Relaxed structures from a DFT study of Al on Cd's site at the Cd core of the Frank partial of interstitial type in CdTe (F-43m)

They can include metastable forms and reference structures, such as a clean host or a free molecule. Learned potentials proposed many of the starting structures, and made any amorphous part.

The defect in the dipole's cell (AlCd311Te312, charge +2, net moment 1 μB), relaxed in r2SCAN:
624
Lattice="24.1519 -24.6526 0.0031 23.9229 24.6526 -0.1369 0 0 18.5481" pbc="T T T"
Cd 38.902 -4.74 -0.091
Te 33.505 3.336 -0.072
Cd 28.02 4.25 -0.051
Te 28.04 7.102 -0.075
Cd 22.592 8.019 -0.064
Cd 30.706 8.124 -0.1
Te 22.681 10.871 -0.081
Te 30.764 10.992 -0.115
Cd 25.374 11.801 -0.1
Cd 17.418 12.205 -0.061
Te 17.39 15.044 -0.085
Te 27.941 -15.604 -0.032
Cd 30.632 -14.747 -0.025
Te 30.644 -11.927 -0.027
Cd 33.412 -11.326 -0.025
Cd 25.311 -10.844 -0.033
Te 9.51 -9.478 -0.001
Te 33.376 -8.465 -0.026
Te 17.367 -8.429 -0.014
Cd 12.063 -8.167 0.018
Te 25.344 -8.005 -0.032
Cd 36.151 -7.927 -0.021
Cd 19.939 -7.167 -0.023
Cd 28.044 -7.108 -0.031
Te 12.232 -5.343 0.047
Cd 6.779 -5.107 0.008
Te 36.095 -5.025 -0.011
Te 19.968 -4.306 -0.019
Te 28.101 -4.255 -0.025
Cd 30.836 -3.447 -0.027
Cd 22.639 -3.304 -0.021
Te 6.723 -2.286 -0.007
Te 30.817 -0.551 0.003
Te 22.614 -0.446 -0.023
Cd 17.058 0.316 -0.027
Cd 25.325 0.47 -0.007
Te 17.022 3.333 0.026
Te 25.308 3.321 -0.039
Cd 19.747 4.264 -0.024
Te 19.869 7.149 -0.048
Te 11.864 8.57 0.029
Cd 14.702 8.785 -0.018
Te 14.641 11.66 -0.031
Cd 11.833 5.811 0.297
Cd 36.874 -0.182 0.366
Te 8.087 1.555 1.999
Te 43.152 -2.366 2.138
Cd 40.557 -1.393 2.094
Cd 13.676 -1.037 2.092
Te 40.493 1.402 2.089
Cd 45.499 2.399 2.111
Cd 34.582 8.669 2.12
Cd 24.133 23.23 2.144
Te 24.203 -23.252 2.249
Te 40.243 -5.767 2.192
Cd 43.014 -5.181 2.188
Te 16.012 -4.689 2.233
Cd 8.076 -1.243 2.219
Cd 5.389 2.398 2.164
Te 12.868 4.122 2.237
Te 37.378 4.511 2.204
Cd 39.963 5.735 2.161
Te 32.11 7.201 2.212
Cd 26.662 8.03 2.246
Te 26.732 10.878 2.221
Te 34.703 11.512 2.164
Cd 21.378 11.87 2.237
Cd 29.396 11.901 2.205
Te 21.416 14.71 2.211
Te 29.462 14.752 2.19
Cd 24.111 15.602 2.199
Cd 32.05 15.961 2.191
Cd 16.087 16.052 2.228
Te 24.112 18.438 2.171
Cd 26.768 19.418 2.175
Te 21.393 -19.445 2.273
Cd 24.024 -18.416 2.276
Te 16.019 -16.103 2.301
Te 31.935 -15.737 2.282
Te 23.968 -15.595 2.283
Cd 18.608 -14.903 2.295
Cd 26.629 -14.63 2.281
Te 34.695 -12.331 2.32
Te 18.663 -12.075 2.298
Cd 13.307 -11.775 2.302
Te 26.635 -11.802 2.288
Cd 21.274 -10.922 2.289
Cd 29.336 -10.937 2.291
Te 37.433 -9.022 2.297
Te 13.442 -8.937 2.346
Te 21.32 -8.077 2.291
Te 29.356 -8.099 2.293
Cd 15.951 -7.546 2.27
Cd 32.104 -7.388 2.293
Cd 23.989 -7.075 2.292
Te 8.232 -5.863 2.305
Te 32.121 -4.513 2.302
Te 24.038 -4.224 2.29
Cd 18.562 -3.395 2.299
Cd 26.741 -3.307 2.299
Te 2.842 -2.397 2.307
Te 18.505 -0.509 2.3
Te 26.759 -0.451 2.302
Cd 21.202 0.48 2.29
Cd 29.471 0.467 2.336
Te 21.167 3.342 2.294
Te 29.433 3.321 2.276
Cd 23.9 4.237 2.284
Cd 32.111 4.317 2.257
Cd 15.656 4.598 2.27
Te 5.067 5.211 2.261
Cd 7.713 6.107 2.273
Te 23.962 7.088 2.259
Te 15.845 7.52 2.286
Cd 18.596 8.233 2.271
Te 18.645 11.096 2.259
Cd 13.348 12.754 2.285
Cd 10.813 -4.611 2.365
Cd 34.907 -3.947 2.355
Te 34.772 -0.976 2.379
Cd 10.548 9.493 2.378
Te 10.883 -1.773 2.463
Cd 37.717 1.755 2.502
Te 39.063 -2.067 4.396
Cd 36.839 -0.321 4.352
Cd 11.789 5.484 4.444
Cd 25.527 -22.236 4.516
Cd 38.918 -4.878 4.532
Cd 44.426 -1.424 4.463
Te 4.017 1.443 4.465
Te 44.325 1.382 4.454
Cd 41.68 2.25 4.525
Cd 8.979 2.362 4.531
Te 41.404 5.043 4.471
Cd 35.889 5.173 4.536
Te 35.956 7.988 4.488
Cd 30.725 8.129 4.535
Cd 38.508 9.297 4.476
Te 30.774 10.993 4.522
Cd 25.376 11.805 4.54
Cd 33.319 12.311 4.494
Te 25.433 14.649 4.517
Cd 28.097 15.645 4.508
Cd 20.124 15.69 4.533
Te 20.142 18.515 4.508
Te 28.115 18.485 4.483
Cd 22.829 19.404 4.497
Te 22.888 22.236 4.468
Te 25.314 -19.413 4.581
Cd 20.09 -18.518 4.598
Cd 27.954 -18.436 4.581
Te 20.016 -15.714 4.608
Te 27.933 -15.616 4.592
Cd 30.619 -14.756 4.583
Cd 22.648 -14.646 4.604
Te 14.709 -12.529 4.626
Te 30.635 -11.935 4.608
Te 22.643 -11.818 4.61
Cd 33.395 -11.306 4.639
Cd 17.261 -11.224 4.603
Cd 25.313 -10.84 4.61
Te 9.519 -9.5 4.642
Te 33.363 -8.457 4.623
Te 17.349 -8.382 4.592
Te 25.352 -8 4.613
Cd 36.144 -7.966 4.635
Cd 19.939 -7.169 4.607
Cd 28.053 -7.099 4.618
Cd 6.806 -5.073 4.6
Te 19.981 -4.31 4.598
Te 28.117 -4.244 4.621
Cd 14.698 -3.944 4.627
Cd 30.856 -3.439 4.632
Cd 22.649 -3.298 4.603
Te 6.842 -2.242 4.562
Cd 4.162 -1.376 4.594
Te 22.633 -0.442 4.599
Cd 17.106 0.414 4.627
Cd 25.345 0.473 4.614
Te 25.318 3.324 4.602
Te 16.974 3.372 4.59
Te 33.574 3.387 4.571
Cd 19.727 4.263 4.603
Cd 28.029 4.255 4.6
Te 8.983 5.169 4.596
Te 19.866 7.148 4.591
Te 28.053 7.106 4.561
Cd 22.59 8.02 4.579
Te 11.846 8.33 4.629
Cd 14.653 8.749 4.589
Te 22.684 10.873 4.556
Te 14.603 11.621 4.603
Cd 17.38 12.182 4.572
Te 17.368 15.024 4.552
Cd 12.048 -8.14 4.67
Te 12.151 -5.304 4.748
Te 36.098 -5.069 4.684
Te 14.592 -1.085 4.68
Te 30.87 -0.537 4.656
Cd 33.513 0.488 4.737
Te 11.721 1.761 4.935
Cd 11.565 -1.099 5.088
Cd 37.81 2.008 5.511
Cd 40.504 -1.403 6.73
Cd 45.625 2.399 6.733
Cd 39.922 5.774 6.744
Cd 42.993 -5.174 6.824
Te 43.114 -2.358 6.765
Te 7.68 1.397 6.795
Te 40.291 1.382 6.814
Te 37.393 4.452 6.814
Cd 34.559 8.702 6.836
Te 34.696 11.534 6.832
Cd 29.399 11.9 6.84
Te 29.456 14.751 6.829
Cd 24.113 15.6 6.836
Cd 32.04 15.965 6.816
Te 24.134 18.436 6.811
Cd 26.794 19.418 6.802
Cd 24.182 23.242 6.761
Te 24.324 -23.239 6.875
Te 21.423 -19.449 6.902
Te 29.215 -19.401 6.911
Cd 24.046 -18.411 6.899
Te 16.01 -16.072 6.935
Te 31.914 -15.705 6.913
Te 23.989 -15.59 6.914
Cd 18.606 -14.886 6.914
Cd 26.652 -14.624 6.916
Te 34.698 -12.387 6.931
Te 18.651 -12.057 6.924
Te 26.655 -11.793 6.924
Cd 21.267 -10.917 6.926
Cd 29.354 -10.913 6.928
Te 37.433 -9.051 6.943
Te 21.312 -8.072 6.928
Te 29.398 -8.07 6.931
Cd 15.982 -7.604 6.944
Cd 32.146 -7.315 6.943
Cd 23.98 -7.069 6.926
Te 8.172 -5.858 6.947
Te 40.231 -5.787 6.87
Te 16.1 -4.754 6.93
Te 32.21 -4.431 6.947
Te 24.026 -4.219 6.928
Cd 18.612 -3.378 6.918
Cd 26.729 -3.305 6.935
Te 2.891 -2.394 6.904
Te 18.554 -0.499 6.922
Te 26.751 -0.449 6.939
Cd 21.24 0.488 6.918
Cd 5.074 2.442 6.872
Te 21.161 3.349 6.922
Te 29.452 3.316 6.913
Cd 23.895 4.24 6.917
Cd 32.135 4.315 6.891
Cd 7.725 6.155 6.901
Te 23.968 7.09 6.895
Te 32.108 7.202 6.859
Te 15.816 7.507 6.923
Cd 26.669 8.031 6.878
Cd 18.587 8.226 6.907
Cd 10.546 9.418 6.92
Te 26.733 10.879 6.86
Te 18.636 11.087 6.889
Cd 21.372 11.862 6.873
Cd 13.344 12.732 6.93
Te 21.418 14.703 6.852
Cd 16.087 16.037 6.88
Cd 13.314 -11.786 6.959
Te 13.455 -8.953 6.972
Cd 34.984 -3.729 6.991
Cd 8.085 -1.416 6.951
Te 35.16 -0.73 6.968
Cd 29.462 0.456 6.967
Cd 15.913 4.55 6.979
Cd 10.704 -4.533 7.077
Te 12.985 4.732 7.099
Te 10.756 -1.765 7.599
Te 12.022 2.148 7.64
Te 14.542 -0.911 8.819
Cd 9.223 2.528 8.798
Te 44.32 1.379 9.02
Te 39.061 -1.996 9.073
Cd 44.435 -1.434 9.064
Cd 41.713 2.361 9.057
Te 41.409 5.121 9.062
Te 35.997 7.868 9.114
Cd 38.517 9.254 9.143
Cd 33.296 12.341 9.147
Cd 28.087 15.634 9.148
Te 20.151 18.536 9.14
Te 28.085 18.472 9.137
Cd 22.841 19.418 9.123
Te 22.907 22.251 9.08
Te 25.308 -19.403 9.223
Cd 20.114 -18.486 9.203
Cd 27.949 -18.426 9.231
Te 20.023 -15.688 9.229
Te 27.938 -15.608 9.241
Cd 30.629 -14.754 9.248
Cd 22.661 -14.64 9.228
Te 30.639 -11.935 9.247
Te 22.647 -11.814 9.24
Cd 33.407 -11.338 9.248
Cd 25.317 -10.837 9.238
Te 33.37 -8.479 9.249
Te 25.349 -7.998 9.241
Cd 28.049 -7.098 9.242
Cd 38.925 -4.807 9.201
Te 28.115 -4.244 9.247
Cd 14.672 -3.755 9.156
Te 22.628 -0.441 9.248
Cd 37.089 0.109 9.212
Cd 17.057 0.316 9.247
Te 3.941 1.428 9.231
Te 25.317 3.323 9.234
Te 33.563 3.344 9.219
Cd 28.033 4.248 9.23
Cd 19.745 4.266 9.25
Cd 35.905 5.006 9.191
Te 9.062 5.267 9.212
Te 28.045 7.1 9.199
Te 19.866 7.152 9.226
Cd 22.59 8.022 9.211
Cd 30.712 8.124 9.176
Te 22.679 10.874 9.195
Te 30.768 10.992 9.16
Te 14.639 11.657 9.247
Cd 25.372 11.804 9.178
Cd 17.417 12.193 9.215
Te 25.422 14.647 9.163
Te 17.392 15.029 9.194
Cd 20.142 15.712 9.171
Cd 25.467 -22.225 9.251
Te 14.707 -12.559 9.284
Cd 17.262 -11.261 9.257
Te 9.513 -9.48 9.274
Te 17.37 -8.417 9.263
Cd 12.065 -8.167 9.292
Cd 36.145 -7.944 9.256
Cd 19.943 -7.16 9.25
Te 12.232 -5.342 9.32
Cd 6.78 -5.109 9.284
Te 36.102 -5.05 9.282
Te 19.973 -4.299 9.254
Cd 30.85 -3.424 9.257
Cd 22.645 -3.298 9.251
Te 6.723 -2.288 9.272
Cd 4.066 -1.392 9.263
Te 30.908 -0.53 9.258
Cd 33.608 0.427 9.316
Cd 25.345 0.471 9.261
Te 17.02 3.333 9.301
Te 11.861 8.567 9.302
Cd 14.699 8.782 9.257
Cd 11.83 5.807 9.57
Cd 37.739 1.928 11.118
Te 8.091 1.557 11.278
Cd 45.503 2.416 11.341
Te 43.157 -2.345 11.4
Cd 40.556 -1.383 11.369
Cd 13.677 -1.036 11.367
Cd 5.394 2.4 11.446
Cd 40.044 5.771 11.418
Cd 34.571 8.674 11.418
Cd 24.124 23.227 11.428
Te 24.191 -23.251 11.547
Te 21.415 -19.434 11.523
Cd 24.053 -18.409 11.542
Cd 15.952 -7.543 11.548
Te 40.257 -5.799 11.491
Cd 43.014 -5.164 11.468
Te 16.013 -4.686 11.508
Cd 8.076 -1.242 11.495
Te 40.609 1.46 11.525
Te 29.451 3.309 11.546
Te 12.867 4.123 11.513
Cd 32.133 4.303 11.541
Cd 15.655 4.599 11.544
Te 37.437 4.647 11.54
Te 5.063 5.212 11.534
Cd 7.711 6.105 11.546
Te 23.962 7.088 11.531
Te 32.11 7.193 11.489
Cd 26.663 8.029 11.517
Cd 18.596 8.233 11.547
Te 26.732 10.877 11.495
Te 18.645 11.096 11.539
Te 34.7 11.516 11.451
Cd 21.377 11.872 11.515
Cd 29.396 11.902 11.478
Te 21.417 14.713 11.495
Te 29.464 14.753 11.465
Cd 24.108 15.615 11.481
Cd 16.088 16.024 11.511
Cd 32.052 15.96 11.465
Te 24.107 18.453 11.462
Cd 26.767 19.42 11.453
Te 16.053 -16.084 11.602
Te 31.933 -15.738 11.557
Te 23.968 -15.592 11.555
Cd 18.64 -14.885 11.559
Cd 26.63 -14.633 11.554
Te 34.692 -12.335 11.594
Te 18.671 -12.064 11.574
Cd 13.298 -11.761 11.593
Te 26.628 -11.807 11.562
Cd 21.284 -10.916 11.562
Cd 29.33 -10.95 11.565
Te 37.429 -9.022 11.58
Te 13.439 -8.926 11.628
Te 21.323 -8.072 11.565
Te 29.338 -8.115 11.567
Cd 32.084 -7.413 11.565
Cd 23.993 -7.071 11.565
Te 8.234 -5.864 11.58
Cd 10.813 -4.608 11.638
Te 32.085 -4.545 11.581
Te 24.041 -4.222 11.562
Cd 34.867 -3.983 11.641
Cd 18.564 -3.394 11.572
Cd 26.743 -3.304 11.57
Te 2.834 -2.394 11.592
Te 18.508 -0.508 11.572
Te 26.781 -0.449 11.567
Cd 29.509 0.448 11.586
Cd 21.206 0.48 11.558
Te 21.167 3.342 11.565
Cd 23.901 4.236 11.552
Te 15.845 7.521 11.562
Cd 13.345 12.754 11.562
Te 10.884 -1.77 11.738
Te 34.626 -1.033 11.683
Cd 10.547 9.49 11.652
Cd 36.945 -0.164 13.027
Te 38.992 -2.054 13.613
Te 4.012 1.449 13.745
Te 44.24 1.467 13.729
Al 41.757 2.307 13.713
Te 41.483 4.934 13.743
Cd 11.79 5.488 13.719
Cd 25.526 -22.224 13.804
Cd 38.887 -4.869 13.783
Te 6.839 -2.239 13.838
Cd 44.348 -1.403 13.755
Cd 8.988 2.367 13.805
Te 33.573 3.34 13.849
Te 28.05 7.098 13.83
Te 35.947 7.961 13.779
Cd 30.719 8.128 13.805
Cd 38.49 9.286 13.757
Te 22.686 10.872 13.831
Te 30.769 10.992 13.795
Cd 25.377 11.807 13.813
Cd 33.312 12.312 13.778
Te 25.435 14.652 13.792
Te 17.37 15.028 13.845
Cd 28.099 15.647 13.782
Cd 20.122 15.703 13.812
Te 20.136 18.533 13.791
Te 28.116 18.488 13.759
Cd 22.815 19.444 13.776
Te 22.829 22.286 13.752
Te 25.316 -19.403 13.861
Cd 20.176 -18.528 13.873
Cd 27.96 -18.433 13.858
Te 20.013 -15.734 13.882
Te 27.933 -15.614 13.868
Cd 30.62 -14.756 13.858
Cd 22.648 -14.656 13.88
Te 14.705 -12.541 13.906
Te 30.635 -11.936 13.883
Te 22.638 -11.827 13.885
Cd 33.396 -11.308 13.913
Cd 17.258 -11.233 13.88
Cd 25.309 -10.847 13.886
Te 9.518 -9.5 13.92
Te 33.359 -8.461 13.896
Te 17.348 -8.391 13.868
Cd 12.042 -8.132 13.949
Te 25.344 -8.007 13.888
Cd 36.137 -7.943 13.912
Cd 19.937 -7.174 13.882
Cd 28.045 -7.105 13.894
Cd 6.808 -5.07 13.874
Te 19.978 -4.314 13.872
Te 28.103 -4.252 13.896
Cd 14.7 -3.943 13.902
Cd 30.836 -3.424 13.904
Cd 22.647 -3.302 13.875
Cd 4.16 -1.371 13.874
Te 22.631 -0.446 13.867
Cd 17.108 0.414 13.9
Cd 25.345 0.468 13.871
Te 25.315 3.32 13.869
Te 16.975 3.372 13.863
Cd 28.028 4.244 13.859
Cd 19.728 4.263 13.875
Cd 35.853 5.141 13.881
Te 8.983 5.173 13.87
Te 19.867 7.148 13.866
Cd 22.591 8.018 13.851
Te 11.848 8.334 13.905
Cd 14.655 8.753 13.864
Te 14.605 11.624 13.879
Cd 17.383 12.185 13.854
Te 12.149 -5.297 14.024
Te 36.069 -5.048 13.987
Te 14.595 -1.084 13.955
Te 30.838 -0.532 13.954
Cd 33.541 0.381 14.031
Te 11.729 1.764 14.212
Cd 11.568 -1.095 14.362
Cd 37.742 1.993 14.476
Te 40.404 1.5 15.795
Cd 40.44 -1.311 15.893
Cd 39.906 5.693 16.026
Cd 24.165 23.245 16.045
Te 24.279 -23.232 16.139
Te 40.21 -5.745 16.137
Cd 42.974 -5.146 16.092
Te 43.039 -2.318 16.057
Te 7.687 1.4 16.067
Cd 5.085 2.45 16.143
Cd 45.588 2.421 16.071
Cd 32.113 4.31 16.132
Te 37.418 4.314 16.078
Te 32.097 7.199 16.129
Cd 26.668 8.027 16.147
Cd 34.552 8.691 16.123
Te 26.732 10.875 16.13
Te 34.693 11.523 16.111
Cd 21.376 11.865 16.147
Cd 29.396 11.899 16.113
Te 21.421 14.707 16.124
Te 29.456 14.75 16.102
Cd 24.113 15.612 16.106
Cd 32.037 15.969 16.09
Te 24.129 18.451 16.077
Cd 26.792 19.423 16.076
Te 21.434 -19.432 16.211
Te 29.219 -19.394 16.189
Cd 24.068 -18.402 16.188
Te 16.022 -16.147 16.175
Te 31.918 -15.699 16.189
Te 23.987 -15.585 16.195
Cd 18.602 -14.912 16.195
Cd 26.653 -14.622 16.193
Te 34.702 -12.38 16.207
Te 18.646 -12.082 16.196
Cd 13.305 -11.785 16.232
Te 26.654 -11.792 16.2
Cd 21.26 -10.931 16.201
Cd 29.355 -10.913 16.201
Te 13.452 -8.954 16.246
Te 37.433 -9.038 16.214
Te 21.304 -8.085 16.203
Te 29.398 -8.07 16.206
Cd 15.981 -7.608 16.217
Cd 32.146 -7.31 16.212
Cd 23.972 -7.079 16.201
Te 8.173 -5.855 16.221
Te 16.1 -4.758 16.204
Te 32.2 -4.428 16.214
Te 24.014 -4.23 16.203
Cd 18.611 -3.381 16.192
Cd 26.716 -3.316 16.207
Te 2.873 -2.387 16.175
Cd 8.088 -1.414 16.223
Te 18.553 -0.502 16.194
Te 26.71 -0.461 16.215
Cd 21.239 0.484 16.188
Cd 29.409 0.45 16.235
Te 21.16 3.346 16.194
Te 29.43 3.311 16.183
Cd 23.894 4.235 16.185
Cd 7.729 6.161 16.177
Te 23.968 7.086 16.167
Te 15.819 7.508 16.197
Cd 18.59 8.227 16.182
Cd 10.55 9.425 16.196
Te 18.64 11.088 16.167
Cd 13.347 12.743 16.203
Cd 16.081 16.071 16.159
Cd 34.951 -3.629 16.282
Te 35.149 -0.675 16.328
Cd 15.915 4.551 16.253
Cd 10.705 -4.529 16.354
Te 12.987 4.735 16.374
Te 10.759 -1.76 16.874
Te 12.027 2.151 16.918
Te 14.543 -0.912 18.093
Cd 9.227 2.529 18.073
Cd 41.653 2.343 18.243
Te 39.052 -1.901 18.301
Te 44.277 1.385 18.325
Cd 14.672 -3.756 18.43
Cd 44.408 -1.428 18.355
Cd 33.457 0.421 18.373
Cd 35.871 4.946 18.399
Te 41.383 5.106 18.353
Te 36.005 7.812 18.378
Cd 38.521 9.224 18.374
Cd 33.289 12.344 18.417
Te 25.424 14.645 18.427
Cd 28.088 15.634 18.421
Cd 20.142 15.719 18.438
Te 20.143 18.544 18.396
Te 28.086 18.472 18.406
Cd 22.835 19.421 18.395
Te 22.882 22.256 18.354
Cd 25.464 -22.223 18.504
Te 25.311 -19.401 18.511
Cd 20.088 -18.496 18.513
Cd 27.951 -18.421 18.511
Te 20.01 -15.697 18.515
Cd 22.65 -14.648 18.512
Te 14.708 -12.586 18.539
Te 22.641 -11.821 18.516
Cd 17.26 -11.274 18.528
Cd 4.068 -1.389 18.529
Te 3.939 1.431 18.491
Te 9.065 5.269 18.487
